Simulation summary

Calculations on a single O vacancy in the near-interface region of an amorphous SiO2/(010)-oriented β-Ga2O3 structure (at a depth of 1.5 Å in amorphous SiO2 from interface 1, 2-fold coordinated by Si) with TASK (remark: one site in one model; one charge is only metastable; includes a wider rearrangement of the stack; the same calculation in HSE06 missed its lab check) yield a transition level above valence band of β-Ga2O3 (+1/0) of -0.03 eV.
With PBEsol ΔSCF on r2SCAN+rVV10 geometries, we obtain for a surface O atom (bonded to 3 Ir, and to Ge of the adsorbate; 0.1 Å above the adsorbate-free surface's top heavy atom) beside intact adsorbed GeCl4 on Ir(111), with a quarter layer of O in fcc hollows (2×2) (coverage 0.98 per nm²) (remark: its lab check passed, but had no case like this; at best metastable, as a reacted form is lower) a core-level O 1s binding energy (from the Fermi level, calibrated to one measured line) of 530.95 eV.
With r²SCAN, we obtain for F on O's site next to Si on Ge's site in α-quartz GeO2 (space group P3121) (charge +1, C1 symmetry, local vibrational mode: the 7th highest of 9, in a phonon gap) (remark: its lab check passed, but had no case like this) a harmonic wavenumber of 409 cm-1 and a harmonic wavenumber (³⁰Si in place of ²⁸Si at the defect's Si) of 407 cm-1.
Calculations on the reaction SiH3Cl* → SiH3* + Cl* on Si-terminated CoSi2(111) precovered with 1.3 iPr-amd per nm² (1.49 nm² cell, iPr-amd: N,N'-diisopropylacetamidinate) with rev-vdW-DF2 (remark: not checked against measurements) yield a reaction energy (each species adsorbed separately) of -0.70 eV.